First-principles data

At the r2SCAN level, Fr2CuAgS3O (Cm) shows a formation energy from the elements of -0.66 eV atom⁻¹.
At the TM level, C2 N2 V3 Zr1 (Pmmm) (remark: doubtful: it includes the strain energy of another functional's geometry) shows a formation energy from the elements of -0.90 eV atom⁻¹.
According to MACE-MPA-0 (machine-learned potential), Mg4Au4Al3Ga (P-43m) has a formation energy from the elements of -0.41 eV atom⁻¹.
According to HSE06, B4 N1 P3 (P3m1) (remark: doubtful: it includes the strain energy of another functional's geometry) has a formation energy from the elements of -0.29 eV atom⁻¹.